Calculated properties

When the gas-phase dissociation SiH3(OEt) → SiH3 + OEt is calculated with r²SCAN-D4//ωB97X-D3(BJ) (remark: not checked against measurements; a structure keeps a stray imaginary mode), the bond dissociation energy at 0 K is 4.33 eV.
When the gas-phase dissociation SiMe4 → SiMe3 + CH3 is calculated with CCSD(T)//ωB97X-D3(BJ) (remark: not checked against measurements), the bond dissociation energy at 0 K is 3.93 eV.